Calculations on PtPS(001) (space group No. 198) (8.7 Å thick layer) with DFT-r2SCAN yield a surface energy of 0.4 J/m2.